Crystal	System	Functional	Remark	Harmonic wavenumber (intensity-weighted mean) [cm-1]
Q³ α-cristobalite SiO2(101) surface (4.9 SiOH nm⁻²)	band of the Si-O stretch of OH bonded to Si (mixed with the bend of OH bonded to Si; motion of the slab's own bonds; the lower in wavenumber of 2 such; 2 modes per cell) at the reacting site after the step Hf-O-H* + HfCl4 → Hf-O-HfCl3* + HCl (earlier: HfCl4 binds at O-H and loses Cl as HCl, then H2O replaces the grafted group's Cl with OH, releasing HCl (three times)), supercell cross-section 1.6 nm²	PBEsol	such values missed their lab check in r2SCAN+rVV10; the product may have lower forms	887